[PW6B95-D3(BJ)//ωB97X-D3(BJ)] gas-phase proton-transfer reaction SnH2(CH3)2 + H2 → SnH3(CH3) + CH4 (remark: the same calculation in ωB97M-V missed its lab check on activation energies): enthalpy barrier at 298 K with respect to the free reactants on the singlet potential energy surface = 274.6 kJ/mol
[ωB97M-V//ωB97X-D3(BJ)] gas-phase proton-transfer reaction VCl4 + HI → VCl3I + HCl (remark: this method missed its lab check on activation energies): activation enthalpy at 298 K relative to the separated reactants on the doublet surface = 72.8 kJ/mol
[r2SCAN-D4//ωB97X-D3(BJ)] gas-phase reaction HfCp2Cl2 + cyclo[OSiH2OSiH2OSiH2] → Hf(OSiH2OSiH2OSiH2(cyclo[CHCHCHCHCH]))CpCl2, second reactant: a molecular model of a siloxane ring of three Si; surface modeled: silica (remark: not checked against measurements; another of the model's groups binds in the highest saddle, which may lie too low): enthalpy barrier at 298 K with respect to the free reactants on the singlet potential energy surface = 140.4 kJ/mol
[CCSD(T)//ωB97X-D3(BJ)] gas-phase proton-transfer reaction SnCl3I + HI → SnCl2I2 + HCl (remark: the same calculation in ωB97M-V missed its lab check on activation energies; its basis overbinds saddles with such heavy atoms, so the barrier is probably too low): enthalpy barrier at 298 K with respect to the free reactants on the singlet potential energy surface = 75.3 kJ/mol
[ωB97M-V//ωB97X-D3(BJ)] gas-phase proton-transfer reaction Ta(CH3O)2(NH2)3 + NH3 → Ta(CH3O)(NH2)4 + CH3OH (remark: this method missed its lab check on activation energies; the saddle lies below the separated products): enthalpy barrier at 298 K with respect to the free reactants on the singlet potential energy surface = 43.7 kJ/mol
[PBE0-D3(BJ)//ωB97X-D3(BJ)] formation of Mo(C2H5)(C6H6)I(CO)2 from Mo(C6H6)(CO)2 and CH3CH2I by gas-phase oxidative addition (remark: the same calculation in ωB97M-V missed its lab check on activation energies; backside and radical paths weren't searched): enthalpy barrier at 298 K with respect to the free reactants on the singlet potential energy surface = 8.8 kJ/mol